DFT results

the reaction CH3C(CH)OH* → CH3C(CH)O* + H* on Al-terminated RuAl(100) by optB88-vdW//rev-vdW-DF2 (remark: not checked against measurements) → reaction energy with each species adsorbed separately -1.07 eV
reaction Me-amd* → CH3NC(CH3)NCH2* + H* on Ru(10-11), Me-amd: N,N'-dimethylacetamidinate by rev-vdW-DF2 (remark: not checked against measurements) → reaction energy with each species adsorbed separately -0.33 eV
CHCHCCCH2CHC* dissociation to CCHCH2CCCHC* + H* at the (111) surface of iridium by rev-vdW-DF2 (remark: not checked against measurements) → reaction energy with each species adsorbed separately 0.27 eV
Cl atom transfer from adsorbed Al(CH3)BrCl to the Al-terminated Al3Ti(110) surface, leaving Al(CH3)Br* by optB88-vdW//rev-vdW-DF2 (remark: this method puts whole depositions too far uphill) → reaction energy with each species adsorbed separately 0.22 eV
conversion of surface-bound cyclo[CH(O)CHCHCHCH] to cyclo[CCHCH(O)CHCH] by O adatoms, with OH* as co-product, on W(110) by rev-vdW-DF2 (remark: not checked against measurements) → reaction energy with each species adsorbed separately 1.10 eV
hydroxylated monoclinic HfO2(-111), with 2.3 terminal OH and 2.3 bridging OH per nm², reaction O-H* + AlCl3 → O-AlCl2* + HCl (first ligand exchange), 1.31 nm² cell by rev-vdW-DF2//r2SCAN+rVV10 (remark: not checked against measurements) → reaction energy ΔE at the best site sampled, with reactants and products at infinite separation -1.96 eV
Zn–Br bond cleavage in adsorbed ZnBr on Mo(110), leaving Zn* and Br* by r2SCAN+rVV10//rev-vdW-DF2 (remark: this method puts whole depositions too far uphill) → reaction energy with each species adsorbed separately -0.64 eV
reaction AlCpCl* → AlCl* + (Cp)* on Al/Sc-terminated Al3Sc(111) by rev-vdW-DF2 (remark: this method puts whole depositions too far uphill) → reaction energy with each species adsorbed separately -0.61 eV